We ran collision-limit rate theory on PBE0-D3(BJ)//ωB97X-D3(BJ) on the gas-phase ligand exchange Cu(Me-amd) + Zn(C2H5)2 → Cu(C2H5) + Zn(Me-amd)(C2H5) (Me-amd: N,N'-dimethylacetamidinate) (remark: not checked against measurements; no saddle was found, and the real rate may be far lower; the pair may be trapped as a complex) and found that its upper bound on log10(k∞/cm³ molecule⁻¹ s⁻¹) at 100 °C is -9.6, its upper bound on log10(k∞/cm³ molecule⁻¹ s⁻¹) at 200 °C is -9.5, its upper bound on log10(k∞/cm³ molecule⁻¹ s⁻¹) at 300 °C is -9.5 and its upper bound on log10(k∞/cm³ molecule⁻¹ s⁻¹) at 400 °C is -9.4. We ran r2SCAN+rVV10 on a shorted capacitor of wurtzite AlN (0001) between Mo(110) electrodes (8 cation planes thick, bcc Mo strained to fit the film, abrupt single-domain model) (remark: not checked against measurements) and found that its zero-field out-of-plane polarisation of the structure at the film centre, referenced to the layered hexagonal structure is 137.0 μC/cm², its electric flux density D at mid-thickness of the film is 138.5 μC/cm², its out-of-plane strain at the film center relative to bulk with the same in-plane lattice parameters is 0.2 % and its bulk value of the average out-of-plane cation–anion polar shift is 0.59 Å. We ran PBEsol on r2SCAN+rVV10 geometries on a Pbcn HfO2 (101) slab in vacuum (8 cation layers) (Miller indices referred to a 4.9 × 5.7 × 5.2 Å cell, 3 H2O adsorbed per 41 Å² surface cell on each side) (remark: the same calculation in r2SCAN+rVV10 missed its lab check) and found that its E_surf (mean of both faces, relative to the crystal and free H2O at 0 K) is -0.17 J m⁻² and its average adsorption energy E_ads per H2O molecule, referenced to the clean slab (negative if favourable) is -1.475 eV. We ran r2SCAN on an O atom (bonded to 1 In, 2 Ga and 1 Zn; to 1 In and 2 Ga without the defect; 3.40 Å from the defect) at an O vacancy holding one H (charge +1; as H on metal; the missing O was bonded to 1 Ga and 2 Zn; nearest metals Zn at 2.1 Å, Ga at 2.2 Å, Zn at 2.5 Å, Zn at 3.3 Å and Ga at 3.8 Å) in amorphous InGaZnO4 of low density (5.53 g/cm³) (remark: such values missed their lab check; a learned potential made the glass; includes a lasting rearrangement of the glass) and found that its C_Q (e²qQ/h) of ¹⁷O is -2.52 MHz and its electric field gradient asymmetry parameter is 0.75. We ran HSE06 on r2SCAN geometries on an O atom (bonded to 1 In and 2 Ga at 1.85 to 2.09 Å) in amorphous In-Ga oxide (In:Ga = 1:2) (defect-free, quenched sample 2) (remark: such values missed their lab check; a learned potential made the glass) and found that its C_Q (e²qQ/h) of ¹⁷O is 6.06 MHz. When *CH3N(CH3)CHO → *CH3N(CH)CH3 + *O over Cu(111) is calculated with r2SCAN+rVV10//rev-vdW-DF2 (remark: not checked against measurements), the surface reaction energy ΔE, each adsorbate in its own cell is 1.13 eV. We ran LAK ΔSCF on r2SCAN geometries on an O atom (of a hydroxyl; neighbours Ga at 1.84 Å (which has 4 O), Ga at 1.89 Å (5 O); H at 1.044 Å; 1.04 Å from the defect) at interstitial H (charge +1; as a hydroxyl; nearest metals Ga at 2.3 Å, Ga at 2.4 Å, Zn at 2.4 Å, Ga at 2.7 Å and Ga at 2.8 Å) in amorphous Ga-Zn-O with Ga:Zn = 5:1 (remark: a learned potential made the glass; without the cell's charged background, about 0.2 eV higher per unit of positive charge) and found that its ΔBE(O 1s) relative to the O mean in the defect-free film is 1.03 eV. When the gas-phase abstraction Ru(CH2CHCHCH2)(PhEt) + H → Ru(cyclo[C(CH2CH2)CHCHCHCHCH])(CH2CHCHCH2) + H2 (PhEt: ethylbenzene) is calculated with PBE0-D3(BJ)//ωB97X-D3(BJ) (remark: the same calculation in ωB97M-V missed its lab check on activation energies), the enthalpic barrier at 298 K from infinitely separated reactants along the doublet reaction path is 26.3 kJ/mol. We ran r2SCAN+rVV10 on Cr_Mo–V_S complex in free-standing monolayer 2H-MoS2 (remark: such values missed their lab check) and found that its ε(-2/-1) − Ev is 2.46 eV, its Ec − ε(-2/-1) is -0.69 eV and its (-1/-2) transition level referenced to vacuum is -3.70 eV. When Y-substituted wurtzite GaN (16.7% cation-site substitution) ((0001) monodomain film, in-plane biaxial strain +2%, a single quasi-random Ga40Y8N48 configuration) is calculated with LDA (remark: not checked against measurements), the stress-form piezoelectric constant (e33) is 1.84 C/m2, the stress-form piezoelectric constant (e31) is -0.48 C/m2, the stress-form piezoelectric constant (e15) is -0.24 C/m2 and the e31,f is -1.25 C/m2. We ran rev-vdW-DF2 on SiI3CH2CHCH2(ads) on CoSi2(111) with Si termination (remark: this method missed its lab check on binding energies) and found that its ΔG of adsorption at 200 °C and a pressure of 10 Pa, harmonic adsorbate model is 0.64 eV, its ΔG of adsorption at 300 °C and a pressure of 10 Pa, harmonic adsorbate model is 0.97 eV and its ΔG of adsorption at 400 °C and a pressure of 10 Pa, harmonic adsorbate model is 1.29 eV. When polar orthorhombic (Pca21) Hf0.5Zr0.5O2 with Sn on 6.25% of the cation sites (stress-free, one quasi-random Hf15Zr15Sn2O64 cell) is calculated with PBEsol (remark: not checked against measurements), the unit-cell dimension a is 5.248 Å, the lattice constant b is 5.033 Å and the lattice constant c is 5.059 Å. When SnCl4 adsorbed on bare Ru(0001) (coverage 0.99 per nm², reacted: split into Sn (on Ru) and 4 × Cl (on Ru), 4 Sn-Cl bonds opened) is calculated with r2SCAN+rVV10, the summed Bader charge over the original adsorbate atoms is -1.52 e and the work function change upon adsorption is -0.28 eV. When the reaction Ru(tmm)(CO)3 → Ru(tmm)(CO)2* + CO* (Ru(tmm)(CO)3 = tricarbonyl(trimethylenemethane)ruthenium) at a full inhibitor layer of 3-hexyne (bound by hexyne → C6H9* + ½ H2; 3.4 per nm²) on clean W(110) surface (surface cell area 1.48 nm²) is calculated with r2SCAN+rVV10, the partial charge of the reacting W atom at the transition state from Bader analysis is 0.30 e, the partial charge of the reacting Ru atom at the transition state from Bader analysis is 0.81 e and the partial charge of the reacting C atom at the transition state from Bader analysis is 0.95 e. When rutile TiO2 with 2 Sc_Ti and 1 V_O per 8-f.u. cell ((001) film held at 0% biaxial epitaxial strain, most favorable configuration found, Imm2 (No. 44), ideal rutile coordinate system with a ≤ b) is calculated with PBEsol (remark: not checked against measurements; undoped rutile TiO2 comes out much too soft; includes local shifts around the defects), the avg. Ti polar shift ∥ a is 0.057 Å, the average b-axis polar displacement of titanium atoms is 0.057 Å, the average polar shift of Ti in the c direction is 0.000 Å and the ionic dipole moment per unit volume from formal charges is 8.0 μC/cm². When Mo adatom on a free-standing 1H-WSe2 monolayer with a nearest-neighbour Se divacancy in the top layer is calculated with RPBE on r2SCAN+rVV10 geometries (remark: the same calculation in r2SCAN+rVV10 missed its lab check; the top is a crossing of two electronic states), the ETS − E_free atom for penetration through the sheet is -0.27 eV and the ΔETS for passing through the sheet (ref. adatom on pristine sheet) is -0.02 eV.